Calculated properties

Task: estimate the HSE06 result for Pb3BiNiNb3O13 [P3_1, no. 144].
Answer: calculated band-gap energy 2.24 eV